DFT results

LDA gives AlBN2 (P3m1) a computed E_gap of 4.10 eV. GGA-PBEsol gives Pb2SnZnS4 (Pm) (at 2 GPa) a m_e* of 0.44 m_e. r²SCAN gives ZrAg3 (Pm-3m) a D_calc of 9.056 g/cc, a mean NN distance of 2.996 Å, a lattice parameter a of 4.237 Å and an average distance from the Zr site to its 12 nearest neighbors of 2.996 Å. r²SCAN+rVV10 gives ordered SnMoSe1.5Te2.5 (Cm) (at 8 GPa) a lattice parameter a of 25.32 Å, a cell parameter along the b axis of 3.424 Å, a lattice constant c of 6.798 Å, a D_calc of 7.689 g/cc, a mean NN distance of 2.622 Å and an average distance from the Sn site to its 6 nearest neighbors of 2.901 Å. GGA-PBEsol gives Pt3Ni (P4/mmm) (+1.6% uniaxial strain along [001], other dimensions held) a computed E_gap of 0.00 eV. BLYP predicts that Y5SiS4 (I4/m) has an atomic volume of 23.1 Å³/atom. SevenNet-0 (machine-learned potential) predicts that TiRu2Ni3Al4 (P4mm) has an elastic stiffness coefficient c44 of 61.33 GPa, an isotropic Poisson ratio (VRH) of 0.363, a longitudinal wave velocity of the polycrystalline aggregate of 6.138 km/s, a polycrystalline shear wave velocity of 2.843 km/s and a Debye temperature (elastic) of 405.5 K. r²SCAN predicts that LaRuCoSi2 (I-4m2) has a D_calc of 6.945 g/cc, a mean NN distance of 2.510 Å, a lattice parameter a of 4.084 Å, a lattice constant c of 10.18 Å and an average distance from the Co site to its 4 nearest neighbors of 2.333 Å. LDA+SOC gives Hf4RuRh (P4/mmm) an electronic density of states near the Fermi level (within about 0.2 eV) of 0.777 states/eV per atom. LAK gives Ru3Co (Pmm2) a magnetization M of 0.36 μ_B/atom. HSE06+D3 predicts that dimorphite (tetraarsenic trisulfide) (Pnma) (at 0.5 GPa) has a computed E_gap of 2.77 eV. RPA@r²SCAN predicts that AlB2N2Sb (P3m1) has a formation energy per atom of -0.01 eV/atom. TM gives Ti5Fe4Au (P4/mmm) a formation energy per atom of -0.38 eV/atom. r²SCAN gives HgTe (P3221) (-2.4% uniaxial strain along [0001]) a median optical transition energy of 2.965 eV, a strain energy per atom of 1.803 meV/atom and a uniaxial stress (tension positive) of -0.715 GPa. LAK gives TiTaNbN3 (P3m1) an electronic density of states near the Fermi level (within about 0.2 eV) of 0.444 states/eV per atom. GGA-PBEsol gives Al2B2P3As (P3m1) an elastic stiffness coefficient c44 of 39.05 GPa, an isotropic Poisson ratio (VRH) of 0.275, an empirically estimated Vickers hardness of 8.133 GPa, a longitudinal wave velocity of the polycrystalline aggregate of 7.462 km/s, a polycrystalline shear wave velocity of 4.157 km/s and a Debye temperature (elastic) of 544.5 K. GGA-PBEsol gives CaIrFeP2 (I-4m2) a compression modulus of 137 GPa. r²SCAN predicts that InB3P4 (Cm) has an atomic volume of 18.7 Å³/atom. B3LYP gives AuIn2AsS2 (I-4m2) a computed E_g (direct) of 0.256 eV. r²SCAN gives ordered LaAl0.5In0.5O3 (R-3) an atomic volume of 12.5 Å³/atom. HSE gives In5AlP4Sb2 (Pmm2) a computed E_g (direct) of 0.778 eV. r²SCAN gives Pb2Si6C7Ge (R3m) a D_calc of 5.769 g/cc, a mean NN distance of 1.970 Å, a lattice parameter a of 3.317 Å, a lattice constant c of 67.05 Å and an average distance from the Pb site to its 4 nearest neighbors of 2.186 Å. MACE-MPA-0 (machine-learned potential) gives Lu6Bi2O (Fm-3m) a minimum optical phonon frequency ω_min at the Γ point (imaginary modes negative) of 33.52 cm^-1. r²SCAN gives W2Au (C2/m) an electronic density of states near the Fermi level (within about 0.2 eV) of 0.671 states/eV per atom, an isotropic shear modulus μ (Hill approximation) of 76.97 GPa, a polycrystalline Young's modulus (Hill) of 208.8 GPa, an isotropic Poisson ratio (VRH) of 0.356, a longitudinal wave velocity of the polycrystalline aggregate of 4.255 km/s and a polycrystalline shear wave velocity of 2.011 km/s. MACE-MPA-0+D3(BJ) (machine-learned potential) gives Ga4Se3S (P63mc) (+2.4% uniaxial strain along [1-100]) a strain energy per atom of 3.483 meV/atom and a uniaxial stress (tension positive) of 1.889 GPa. r²SCAN+D3(BJ) gives Zr3Se2 (I4/mmm) (at 4.5 GPa) a dilatation ΔV/V of -5.478 %. SevenNet-l3i5 (machine-learned potential) gives Co5Al3 (Cmmm) (remark: without LO-TO splitting) a highest Γ-point phonon frequency of 361 cm^-1. optB88-vdW gives rutile MgF2 (P42/mnm) (-3% biaxial strain in the (001) plane) (remark: doubtful: the differences between the cells may be largely numerical noise or rounding) a minimum optical phonon frequency ω_min at the Γ point (imaginary modes negative) of -74.42 cm^-1. SevenNet-l3i5 (machine-learned potential) predicts that LiRu3C (Pm-3m) (on the lattice of LiFe3C) has a compression modulus of 640 GPa. HSE gives Na2Al2As3 (P21/c) (+2.4% biaxial strain in the (010) plane, other dimensions held) a computed E_g (direct) of 1.901 eV, a strain energy per atom of 6.472 meV/atom and a mean in-plane stress (negative in compression) of 1.738 GPa. MACE-MPA-0 (machine-learned potential) gives Ti3Nb2Cr2 (C2/m) an isotropic shear modulus μ (Hill approximation) of 25.03 GPa, a polycrystalline Young's modulus (Hill) of 70.74 GPa, an isotropic Poisson ratio (VRH) of 0.413, a longitudinal wave velocity of the polycrystalline aggregate of 5.091 km/s, a polycrystalline shear wave velocity of 1.962 km/s and a Debye temperature (elastic) of 263.9 K. LDA predicts that HfSn2S2Te2Se2 (C2/m) (on the lattice of TiSn2S2Te2Se2) has an electronic density of states near the Fermi level (within about 0.2 eV) of 0.329 states/eV per atom.